First-principles data

[DFT-r2SCAN] a-InGaZnO₄ at a low density of 5.53 g/cm³, O atom (bonded to 3 In and 1 Zn; 2.84 Å from the defect) at interstitial H (charge -1; as H on metal; nearest metals Zn at 1.7 Å, In at 1.9 Å, Zn at 2.9 Å, In at 2.9 Å and In at 3.4 Å) (remark: not checked against measurements; a learned potential made the glass; usually not the lowest form at this charge; without the cell's charged background, about 0.2 eV higher per unit of positive charge; with the core hole its sign may differ): initial-state O 1s binding-energy shift (relative to its element's mean in the defect-free film) = 0.13 eV, initial-state O 1s binding-energy shift (relative to the same atom without the defect) = -0.12 eV
[DFT-r2SCAN] a-InGaO (In:Ga = 3:1), O atom (bonded to 3 In; 2.77 Å from the defect) at an O vacancy holding one H (charge +1; as H on metal; the missing O was bonded to 1 In and 2 Ga; nearest metals Ga at 1.8 Å, Ga at 2.2 Å, In at 2.3 Å, In at 3.2 Å and Ga at 3.2 Å) (remark: not checked against measurements; a learned potential made the glass; without the cell's charged background, about 0.2 eV higher per unit of positive charge; with the core hole its sign may differ): initial-state O 1s binding-energy shift (relative to its element's mean in the defect-free film) = -0.58 eV, initial-state O 1s binding-energy shift (relative to the same atom without the defect) = 0.11 eV
[DFT-r2SCAN] non-crystalline In–Ga–Zn oxide with [In]:[Ga]:[Zn] = 2:1:2, O atom (bonded to 1 In and 2 Zn; 3.56 Å from the defect) at an O vacancy holding one H (charge -1; as H on metal; the missing O was bonded to 1 In, 1 Ga and 1 Zn; nearest metals Ga at 1.8 Å, Zn at 2.0 Å, In at 2.5 Å, Zn at 3.0 Å and Zn at 3.3 Å) (remark: not checked against measurements; a learned potential made the glass; it may ionize in a larger cell; metals trap two of the electrons, and in HSE06 such forms are almost never as stable as charge +1; includes a lasting rearrangement of the glass; without the cell's charged background, about 0.2 eV higher per unit of positive charge; with the core hole its sign may differ): initial-state O 1s binding-energy shift (relative to its element's mean in the defect-free film) = -0.61 eV, initial-state O 1s binding-energy shift (relative to the same atom without the defect) = -0.22 eV
[DFT-r2SCAN] amorphous-phase Ga₂O₃, O atom (bonded to 3 Ga; 2.57 Å from the defect) at an O vacancy holding one H (charge -1; as H on metal; the missing O was bonded to 3 Ga; nearest metals Ga at 1.6 Å, Ga at 1.9 Å, Ga at 2.4 Å, Ga at 3.2 Å and Ga at 3.5 Å) (remark: not checked against measurements; a learned potential made the glass; metals trap two of the electrons, and in HSE06 such forms are almost never as stable as charge +1; without the cell's charged background, about 0.2 eV higher per unit of positive charge; with the core hole its sign may differ): initial-state O 1s binding-energy shift (relative to its element's mean in the defect-free film) = -0.63 eV, initial-state O 1s binding-energy shift (relative to the same atom without the defect) = -0.04 eV
[DFT-r2SCAN] amorphous In-Ga-Zn oxide (In:Ga:Zn = 1:1:4), O atom (bonded to 1 Ga and 3 Zn; 3.20 Å from the defect) at an O vacancy holding two H (charge +2; as one H on metal and a hydroxyl; the missing O was bonded to 2 Ga and 1 Zn; nearest metals Ga at 1.8 Å, Zn at 1.9 Å, Ga at 2.0 Å, Ga at 3.2 Å and Ga at 3.4 Å) (remark: not checked against measurements; a learned potential made the glass; without the cell's charged background, about 0.2 eV higher per unit of positive charge; with the core hole its sign may differ): initial-state O 1s binding-energy shift (relative to its element's mean in the defect-free film) = 0.49 eV, initial-state O 1s binding-energy shift (relative to the same atom without the defect) = 0.22 eV
[DFT-r2SCAN] a-InZnO (In:Zn = 1:3), O atom (bonded to 3 In and 1 Zn; 3.33 Å from the defect) at interstitial H (charge +1; as a hydroxyl; nearest metals Zn at 2.5 Å, Zn at 2.5 Å, Zn at 2.5 Å, Zn at 2.6 Å and Zn at 2.7 Å) (remark: not checked against measurements; a learned potential made the glass; without the cell's charged background, about 0.2 eV higher per unit of positive charge; with the core hole its sign may differ): initial-state O 1s binding-energy shift (relative to its element's mean in the defect-free film) = 0.27 eV, initial-state O 1s binding-energy shift (relative to the same atom without the defect) = 0.04 eV
[DFT-r2SCAN] amorphous In-Ga-Zn oxide (In:Ga:Zn = 1:3:2), O atom (bonded to 2 Ga and 1 Zn; 3.83 Å from the defect) at an O vacancy holding one H (charge -1; as H on metal; the missing O was bonded to 1 Ga and 3 Zn; nearest metals Ga at 1.6 Å, Zn at 1.6 Å, Ga at 2.0 Å, Ga at 3.2 Å and Ga at 3.3 Å) (remark: not checked against measurements; a learned potential made the glass; it may ionize in a larger cell; metals trap two of the electrons, and in HSE06 such forms are almost never as stable as charge +1; without the cell's charged background, about 0.2 eV higher per unit of positive charge; with the core hole its sign may differ): initial-state O 1s binding-energy shift (relative to its element's mean in the defect-free film) = -0.32 eV, initial-state O 1s binding-energy shift (relative to the same atom without the defect) = -0.11 eV
[DFT-r2SCAN] a-InZnO (In:Zn = 1:1), O atom (bonded to 3 In and 1 Zn; 2.59 Å from the defect) at interstitial H (charge -1; as H on metal; nearest metals Zn at 1.6 Å, In at 1.9 Å, Zn at 2.4 Å, Zn at 2.7 Å and In at 2.8 Å) (remark: not checked against measurements; a learned potential made the glass; usually not the lowest form at this charge; without the cell's charged background, about 0.2 eV higher per unit of positive charge; with the core hole its sign may differ): initial-state O 1s binding-energy shift (relative to its element's mean in the defect-free film) = -0.25 eV, initial-state O 1s binding-energy shift (relative to the same atom without the defect) = -0.36 eV